[LAK on r2SCAN geometries] In2O3 in the amorphous state, O atom (bonded to 3 In; to 4 In without the defect; 2.83 Å from the defect) at interstitial H (charge +1; as a hydroxyl; nearest metals In at 2.5 Å, In at 2.6 Å, In at 2.7 Å, In at 2.7 Å and In at 2.7 Å) (remark: such values missed their lab check; a learned potential made the glass): ¹⁷O quadrupole coupling C_Q (eQV_zz/h) = 2.36 MHz
[transition-state theory on HSE06-D3(BJ)//r2SCAN+rVV10] α-cristobalite SiO2(101) with 4.9 single silanols per nm², reaction O-Mo(NMe2)3* → O-Mo(NMe2)(NMeCH2)* + HNMe2 (hydrogen transfer between ligands; following O-H* + Mo(NMe2)4 → O-Mo(NMe2)3* + HNMe2; the grafted Mo is bonded to one O of the surface), 1.63 nm² cell (remark: not checked against measurements; a spin crossing wasn't calculated): log10 of the rate constant in s⁻¹ at 100 °C = -8.8, log10 of the rate constant in s⁻¹ at 200 °C = -4.4, log10 of the rate constant in s⁻¹ at 300 °C = -1.5, log10 of the rate constant in s⁻¹ at 400 °C = 0.6
[r2SCAN-D4//ωB97X-D3(BJ) (ωB97X-V for some structures)] homogeneous gas reaction WOCl4 + CH3OH → W(CH3O)(OH)Cl4 (addition route) (remark: not checked against measurements): activation enthalpy at 298 K relative to the separated reactants on the singlet surface = 40.3 kJ mol⁻¹
[ωB97M-V//ωB97X-D3(BJ)] gaseous RuH2(CO)2, name: dicarbonyldihydridoruthenium: Ru 4d character of the excess-electron orbital in the relaxed anion = 81 %, O 2p character of the excess-electron orbital in the relaxed anion = 9 %, C 2p character of the excess-electron orbital in the relaxed anion = 9 %, RMS orbital radius of the additional electron in the relaxed negative ion = 1.4 Å
[r2SCAN on r2SCAN+rVV10 geometries] B/P co-doped amorphous silica (3 B and 2 P per 14 Si, Si28B6P4O75 supercell), one Kr atom (remark: not checked against measurements; the glass is a bond-switching model; in some cells counted from a lower form of the glass): median E_a for permeation (highest transition state on the easiest route through the glass vs. the free gas, n = 5 cells) = 1.83 eV, median diffusion barrier over 5 cells (highest point on the lowest-barrier path through the glass, relative to the lowest-energy site) = 1.71 eV
[r2SCAN] tetragonal (P42/nmc) Hf0.5Zr0.5O2 with Y on 6.25% of the cation sites, Ga on 6.25% of the cation sites and compensating vacancies on 3.12% of the O sites, stress-free, one quasi-random Hf14Zr14Y2Ga2O62 cell (remark: not checked against measurements): min(a_pc, b_pc, c_pc) = 5.089 Å, median of the three pseudocubic lattice parameters = 5.102 Å, longest edge of the pseudocubic cell = 5.171 Å
[optB86b-vdW on r2SCAN geometries] TiAl3 (I4/mmm), Cu(Ti), rich limits set by the pure elements or spontaneous vacancies, ignoring other compounds (remark: not checked against measurements): heat of solution of bulk copper at the Ti-rich limit = 1.97 eV, heat of solution of bulk copper at the Al-rich limit = 0.36 eV
[r2SCAN] RuAl (Pm-3m), in shear on (110) along [1-11], other stresses relaxed (remark: not checked against measurements; in r2SCAN an instability sets in before the peak): engineering shear strain γ at the ideal shear strength = 24.5 %
[rev-vdW-DF2 with HSE06 band edges] 2H-MoS2, Mn(i), with the pure elements as reservoirs (remark: a lower state may be missing; not checked against measurements): energy of defect formation with the Fermi level at the gap centre = 1.43 eV, energetically most favorable charge state, Fermi level halfway between VBM and CBM = 2 e
[r2SCAN-D4//ωB97X-D3(BJ)] the gas-phase dissociative electron attachment e⁻ + AlF2Cl → AlF2⁻ + Cl (remark: not checked against measurements): thermochemical threshold at 0 K = 3.13 eV
[rev-vdW-DF2] H diffusion into the Si-terminated TaSi2(10-12) surface, 1.0 H atoms/nm², from its most stable site on the surface to that up to 2.15 Å deep (remark: not checked against measurements): overall energy barrier without zero-point correction = 1.03 eV, barrier zero-point correction ΔZPE = -0.05 eV, frequency factor at 300 °C = 1e+13 s⁻¹
[r2SCAN ΔSCF on r2SCAN+rVV10 geometries] pristine β-Si3N4(0001), surface Si atom (bonded to 3 N, and to O of the adsorbate; 0.1 Å below the adsorbate-free surface's top heavy atom) beside reacted MeOH (split into CH3O (on Si) and H (on N)), coverage 0.67 per nm² (remark: its lab check passed, but had no case like this; the surface is metastable, as it has a lower form; other products may be lower): Si 2p3/2 XPS peak position on a binding-energy scale zeroed at the adsorbate-free surface's vacuum level and calibrated with one measured line = 107.30 eV, Si 2p3/2 relative binding energy (substrate line set to zero) = 0.49 eV, Si 2p3/2 initial-state shift vs. the substrate line = 0.18 eV, relaxation contribution to the Si 2p3/2 chemical shift with respect to the substrate peak = 0.31 eV
[HSE06] 4H-SiC, Sb(Si), 4H polytype, hexagonal (h) Si site, charge +1 (remark: from a small supercell, whose images affect the defect strongly): on-site force constant of Sb along the softest direction = 30.4 eV/Å², intermediate principal value of the onsite force-constant tensor Φ_ii of the antimony atom = 31.2 eV/Å², Sb self-force constant along the stiffest principal axis = 31.2 eV/Å²
[ωB97M-V/SMD//B3LYP-D4] first transition state in the aqueous cleavage of the Si-O bond of Si(OH)3-OTi(OH)3 (a cluster model of a silicate of Ti) by F⁻, 3 further explicit waters, etchant at 1 mol/L, associative path; at this point: Si-F forms: Si(central)–O(leaving) Wiberg index = 0.71, partial charge on the central Si from IAO population analysis = 1.90 e, partial charge on the leaving oxygen from intrinsic atomic orbital analysis = -0.88 e, WBI(Si–F, forming) = 0.22
[scalar-relativistic r2SCAN] neutral Li atom interacting with a neutral Ta atom in vacuum, lowest electronic state found, the interaction energy over the bare nuclei's repulsion (remark: not checked against measurements): Coulomb screening function at an internuclear distance of 0.125 Å = 0.365, Coulomb screening function at an internuclear distance of 0.15 Å = 0.313, Coulomb screening function at an internuclear distance of 0.2 Å = 0.231, Coulomb screening function at an internuclear distance of 0.25 Å = 0.174, Coulomb screening function at an internuclear distance of 0.3 Å = 0.136, Coulomb screening function at an internuclear distance of 0.35 Å = 0.109
[r2SCAN molecular dynamics] Si(111), with one OH on each top Si atom, recoil ejection of Si(OH) from the surface, kick along the outward normal to the group Si(OH) as a whole, which has 3 Si-Si bonds to the surface and whose Si lies 2.15 Å below the highest atom, 1.15 nm² cell at 0 K, one trajectory after a recoil of 7.871 eV: ΔE_pot at 8.8 fs = 0.89 eV, ΔE_pot at 19.3 fs = 2.94 eV, ΔE_pot at 31.3 fs = 4.74 eV, ΔE_pot at 47.8 fs = 5.51 eV, ΔE_pot at 67.3 fs = 5.89 eV, ΔE_pot at 88.3 fs = 6.65 eV
[LAK on r2SCAN geometries] non-crystalline In–Ga–Zn oxide with [In]:[Ga]:[Zn] = 1:2:1, O atom (bonded to 1 In and 3 Zn; 3.36 Å from the defect) at an O vacancy (charge +2; the missing O was bonded to 1 In, 1 Ga and 1 Zn; nearest metals Zn at 2.1 Å, Ga at 2.7 Å, In at 2.9 Å, Zn at 3.4 Å and Ga at 3.5 Å) (remark: such values missed their lab check; a learned potential made the glass; includes a lasting rearrangement of the glass): ¹⁷O quadrupole coupling C_Q (eQV_zz/h) = -1.48 MHz
[rev-vdW-DF2] PCl3 adsorbed on bare TiN(100), coverage 0.86 per nm², reacted: split into PCl2 (on Ti) and Cl (on Ti), 1 P-Cl bond opened (remark: the same calculation in r2SCAN+rVV10 missed its lab check): E_ads for reactive adsorption from the gas phase (negative if exothermic) = -2.95 eV
[RPBE] one adsorbed Ir atom on a (111)-oriented Cu substrate compressed by 1.5% along both in-plane directions (remark: the same calculation in r2SCAN+rVV10 missed its lab check on metal adatoms): adsorption energy referenced to the isolated gas-phase atom (negative if bound) = -3.558 eV
[PBEsol ΔSCF on r2SCAN+rVV10 geometries] pristine cobalt (0001) substrate, surface Co atom (bonded to H and 9 Co, and to Si of the adsorbate; 0.1 Å above the adsorbate-free surface's top heavy atom) beside reacted SiHMe3 (split into C3H9Si (on Co) and H (on Co)), coverage 1.19 per nm² (remark: its lab check passed, but had no case like this; its calibration, in a metal, may not carry over; other products may be lower; about the mean of a spin-split line): cobalt 2p3/2 electron binding energy below the Fermi level after calibration against a single experimental peak = 778.15 eV
[r2SCAN+rVV10] Cl2 adsorbate on hydroxylated rutile SnO2(110) with surface densities of 4.7 nm⁻² terminal OH and 4.7 nm⁻² bridging OH, coverage 0.78 per nm², intact: adsorbate net charge from Bader analysis = -0.08 e, ΔE_vac on adsorption = 0.23 eV
[r2SCAN+rVV10//rev-vdW-DF2] elementary step CH2CHCH* + * → C2H2* + CH2* on Si-terminated NiSi2(111) (remark: not checked against measurements): reaction energy with each species adsorbed separately = 0.99 eV
[r2SCAN] low-density amorphous InGaZnO4 (5.24 g/cm³), O atom (bonded to 1 In and 2 Ga; 2.88 Å from the defect) at an O vacancy holding two H (charge +2; as one H on metal and a hydroxyl; the missing O was bonded to 2 In and 1 Ga; nearest metals Ga at 1.8 Å, In at 2.3 Å, In at 2.4 Å, Ga at 3.2 Å and In at 3.4 Å) (remark: not checked against measurements; a learned potential made the glass; without the cell's charged background, about 0.2 eV higher per unit of positive charge; with the core hole its sign may differ): initial-state O 1s core-level binding energy shift relative to the O average in the defect-free film = 0.52 eV, ΔE_B(O 1s, initial state) with respect to the same site in the defect-free cell = 0.42 eV
[B2GP-PLYP-D3(BJ)//ωB97X-D3(BJ)] the gas-phase dissociation GaI3 → GaI2 + I (remark: not checked against measurements): bond dissociation energy D_0 = 2.81 eV
[PBE0-D3(BJ)//ωB97X-D3(BJ)] the product complex of the gas-phase protolysis Ru(EtCp)(dmpd) + CH3OH → Ru(CH3O)(EtCp) + Hdmpd, singlet; Hdmpd: 2,4-dimethyl-1,3-pentadiene, dmpd: 2,4-dimethylpentadienyl (remark: not checked against measurements): enthalpy change from the free reactants at 298 K = 43.9 kJ mol⁻¹
[HSE06-D3(BJ)//r2SCAN+rVV10] H-covered 4H-SiC(000-1), neutral N atom on C's site, 0.98 nm² cell (remark: r2SCAN+rVV10 missed its lab check): segregation energy E_seg in the third atomic layer relative to the fifth (negative if favourable) = 0.10 eV, segregation energy from the fifth atomic layer to the top atomic layer, with that site's H gone to the gas as ½ H2 (negative if favourable) = -1.56 eV
[optB88-vdW//rev-vdW-DF2] CHCNCH adsorbed on the Ru (10-11) facet (remark: the same calculation in rev-vdW-DF2 missed its lab check): E_form (ref. CH4(g), NH3(g), H2(g)) = 3.54 eV
[HSE06] Pt3Ga (P4/mbm), r2SCAN structure: mean Fermi velocity v_F = 4.78 ×10⁵ m/s
[PBEsol ΔSCF on r2SCAN+rVV10 geometries] bare C54-TiSi2(001), N atom (in C4H10N; bonded to 2 C, and to Si and Ti of the surface) of reacted Ta(NtBu)(NEt2)3 (split into C12H29N3Ta (on Si and Ti) and C4H10N (on Si and Ti)), coverage 0.64 per nm² (remark: not checked against measurements; the thin slab distorts; the surface is metastable, as it has a lower form; other products may be lower): core-level N 1s binding-energy shift (relative to N bonded to 2 C and Ta in gaseous Ta(NtBu)(NEt2)3, after adding the adsorbate-free surface's work function) = -0.45 eV
[HSE06] m-HfO2, As(O), on the O site with 3 Hf neighbours at a mean 2.08 Å, net spin 0 μB at charge +5 and 1 μB at charge +4, in a metastable form at charge +4 (remark: it has rearranged away from the named sites; one charge is never the lowest (negative U); such values missed their lab check): PL FWHM (0 K, electron capture, initial charge +5) = 0.41 eV
[transition-state theory on rev-vdW-DF2//r2SCAN+rVV10] model native oxide of Cu: Cu2O(100), bridging OH coverage 5.6 per nm², reaction MoO2Br2 → MoO2Br* + Br* (with one of the surface's OH pulled off it and onto the Mo), 1.43 nm² cell, gas at 10 Pa (remark: this method missed its lab check on sticking probabilities; an electron probably moves on adsorption; its electronic state is in doubt): Arrhenius activation energy at 250 °C, relative to the adsorbed state = 0.32 eV, common logarithm of the forward reaction rate coefficient (per second, from the adsorbed state) at 250 °C = 9.7, log₁₀ of the forward reaction rate per surface site (s⁻¹) at 250 °C, back reaction ignored = 3.7
[scalar-relativistic Hartree-Fock] neutral Tl atom interacting with a neutral Pb atom in vacuum, lowest electronic state found, head-on collision, by centre-of-mass energy (remark: not checked against measurements; lacks spin-orbit coupling, which matters here): classical turning point at 1 eV = 2.327 Å, classical turning point at 3 eV = 2.169 Å, classical turning point at 10 eV = 1.912 Å, classical turning point at 30 eV = 1.638 Å, classical turning point at 100 eV = 1.346 Å